Simulation summary

compound & symmetry & system & method & remark & result \\
\hline
alpha-quartz SiO$_{2}$ & - & Hf$_\text{Si}$–V$_\text{Si}$ complex, defect charge of 0 & DFT (r2SCAN) & such values missed their lab check & initial-state O 1s binding-energy shift from the perfect crystal (one atom 3.8 Å from the defect's centre) 0.35 eV; initial-state O 1s binding-energy shift from the perfect crystal (one atom 3.9 Å from the defect's centre) 0.16 eV; initial-state Si 2p binding-energy shift from the perfect crystal (one atom 4.0 Å from the defect's centre) -0.35 eV \\
ZnGaInO$_{4}$ & #10 & point defect In$_\text{Zn}$, ordered rows of gallium and zinc, defect charge +1 & DFT (r2SCAN) & such values missed their lab check & initial-state O 1s binding-energy shift from the perfect crystal (mean over 4 atoms 2.1 Å from the defect's centre) 0.66 eV; initial-state O 1s binding-energy shift from the perfect crystal (one atom 2.2 Å from the defect's centre) 0.92 eV \\
wurtzite BeO & #186 & point defect H$_\text{i}$, defect charge of -1 & DFT (r2SCAN) & such values missed their lab check & initial-state O 1s binding-energy shift from the perfect crystal (mean over 3 atoms 2.0 Å from the defect's centre, the lower in value of 2 sorts there) -1.08 eV; initial-state O 1s binding-energy shift from the perfect crystal (mean over 3 atoms 2.0 Å from the defect's centre, the higher in value of 2 sorts there) -0.82 eV; initial-state O 1s binding-energy shift from the perfect crystal (mean over 3 atoms 3.3 Å from the defect's centre) -0.89 eV \\
α-Al2O3 & R-3c & Si on Al's site next to a vacancy of O, charge -1 & DFT (r2SCAN) & such values missed their lab check & initial-state O 1s binding-energy shift from the perfect crystal (one atom 3.0 Å from the defect's centre, the 2nd highest in value of 3 sorts there) -0.30 eV; initial-state O 1s binding-energy shift from the perfect crystal (one atom 3.0 Å from the defect's centre, the highest in value of 3 sorts there) -0.13 eV; initial-state O 1s binding-energy shift from the perfect crystal (one atom 3.3 Å from the defect's centre) -0.17 eV; initial-state O 1s binding-energy shift from the perfect crystal (one atom 3.4 Å from the defect's centre) -0.26 eV \\
rutile GeO2 & P42/mnm & N on O's site next to a vacancy of O, charge +1 & DFT (r2SCAN) & such values missed their lab check & initial-state O 1s binding-energy shift from the perfect crystal (mean over 3 atoms 3.7 Å from the defect's centre) 0.18 eV; initial-state O 1s binding-energy shift from the perfect crystal (one atom 5.1 Å from the defect's centre) 0.80 eV \\
cubic Y2O3 & Ia-3 & F on O's site, charge +1 & DFT (r2SCAN) & such values missed their lab check & initial-state O 1s binding-energy shift from the perfect crystal (mean over 2 atoms 4.6 Å from the defect's centre) 0.40 eV \\
cubic In$_{2}$O$_{3}$ & - & C$_\text{O}$–F$_\text{O}$ complex, defect charge of +1 & DFT (r2SCAN) & such values missed their lab check & initial-state O 1s binding-energy shift from the perfect crystal (mean over 2 atoms 2.5 Å from the defect's centre, the lower in value of 2 sorts there) 0.15 eV; initial-state O 1s binding-energy shift from the perfect crystal (one atom 2.5 Å from the defect's centre, the higher in value of 2 sorts there) 0.97 eV; initial-state O 1s binding-energy shift from the perfect crystal (one atom 3.2 Å from the defect's centre) 0.48 eV; initial-state O 1s binding-energy shift from the perfect crystal (one atom 3.5 Å from the defect's centre) 0.25 eV; initial-state O 1s binding-energy shift from the perfect crystal (one atom 3.9 Å from the defect's centre) 0.12 eV; initial-state O 1s binding-energy shift from the perfect crystal (one atom 4.2 Å from the defect's centre) 0.27 eV \\
rutile SnO$_{2}$ & - & point defect Pt$_\text{Sn}$, defect charge of 0 & DFT (r2SCAN) & such values missed their lab check & initial-state O 1s binding-energy shift from the perfect crystal (mean over 6 atoms 2.0 Å from the defect's centre) 0.32 eV; initial-state O 1s binding-energy shift from the perfect crystal (mean over 4 atoms 3.6 Å from the defect's centre) 0.01 eV \\
monoclinic ZrO$_{2}$ & #14 & Al$_\text{Zr}$–F$_\text{i}$ complex, defect charge -2, O site with CN = 3, host d(O–Zr) = 2.05–2.16 Å & DFT (r2SCAN) & such values missed their lab check & initial-state O 1s binding-energy shift from the perfect crystal (one atom 1.6 Å from the defect's centre) -1.08 eV; initial-state O 1s binding-energy shift from the perfect crystal (one atom 2.0 Å from the defect's centre) -0.48 eV; initial-state O 1s binding-energy shift from the perfect crystal (one atom 2.1 Å from the defect's centre) -0.36 eV; initial-state O 1s binding-energy shift from the perfect crystal (one atom 2.6 Å from the defect's centre) -0.59 eV; initial-state O 1s binding-energy shift from the perfect crystal (one atom 3.0 Å from the defect's centre) -0.70 eV; initial-state O 1s binding-energy shift from the perfect crystal (one atom 3.1 Å from the defect's centre) -0.53 eV \\
wurtzite ZnO & P63mc & Al on Zn's site next to a vacancy of Zn, charge -1 & DFT (r2SCAN) & such values missed their lab check & initial-state O 1s binding-energy shift from the perfect crystal (one atom 1.2 Å from the defect's centre) -1.08 eV; initial-state O 1s binding-energy shift from the perfect crystal (mean over 2 atoms 2.4 Å from the defect's centre) 0.03 eV; initial-state O 1s binding-energy shift from the perfect crystal (one atom 2.7 Å from the defect's centre) -1.53 eV; initial-state O 1s binding-energy shift from the perfect crystal (one atom 2.8 Å from the defect's centre) -1.48 eV; initial-state O 1s binding-energy shift from the perfect crystal (one atom 3.3 Å from the defect's centre) 0.03 eV; initial-state O 1s binding-energy shift from the perfect crystal (one atom 3.6 Å from the defect's centre) -1.56 eV \\
ordered Hf$_{0.5}$Zr$_{0.5}$O$_{2}$ & #7 & point defect Ge$_\text{Hf}$, polar orthorhombic phase, alternating Hf/Zr (001) layers, charge state -2 & DFT (r2SCAN) & such values missed their lab check & initial-state O 1s binding-energy shift from the perfect crystal (one atom 2.7 Å from the defect's centre, the higher in value of 2 sorts there) -0.68 eV; initial-state O 1s binding-energy shift from the perfect crystal (one atom 3.2 Å from the defect's centre) -0.27 eV; initial-state O 1s binding-energy shift from the perfect crystal (one atom 3.4 Å from the defect's centre) -0.27 eV \\
β-Ga$_{2}$O$_{3}$ & #12 & point defect Sb$_\text{Ga}$, defect charge 0, Ga site with CN = 6, host d(Ga–O) = 1.94–2.07 Å & DFT (r2SCAN) & such values missed their lab check & initial-state O 1s binding-energy shift from the perfect crystal (one atom 2.1 Å from the defect's centre, the lower in value of 2 sorts there) -0.24 eV; initial-state O 1s binding-energy shift from the perfect crystal (mean over 2 atoms 2.1 Å from the defect's centre, the higher in value of 2 sorts there) 0.23 eV; initial-state O 1s binding-energy shift from the perfect crystal (one atom 2.2 Å from the defect's centre) -0.03 eV; initial-state O 1s binding-energy shift from the perfect crystal (mean over 2 atoms 2.4 Å from the defect's centre) -0.19 eV; initial-state O 1s binding-energy shift from the perfect crystal (mean over 2 atoms 3.3 Å from the defect's centre) 0.23 eV \\